Computed values

| compound | system | functional | remark | gas-phase electronic term ΔE‡_gas of the Gibbs energy of activation at 25 °C [kJ/mol] | ΔΔG‡_solv (continuum model, 25 °C) [kJ/mol] | ΔZPVE term in ΔG‡ (25 °C) [kJ/mol] | thermal enthalpy term ΔH‡_therm of the Gibbs energy of activation at 25 °C [kJ/mol] | entropic barrier −TΔS‡ at 25 °C [kJ/mol] |
|---|---|---|---|---|---|---|---|---|
| aqueous cleavage of the Ge-Ge bond of GeH2(GeH3)-GeH3 (a cluster model of germanium) by HF with acetic acid | direct mechanism with no adduct intermediate, 3 additional explicit waters, preformed etchant complex at 1 mol/L | ωB97M-V/SMD//B3LYP-D4 | this method missed its lab check; ωB97M-V's barriers for Ge and SiGe are far above those from measured etch rates | 148.0 | -35.6 | -9.0 | 3.4 | 49.2 |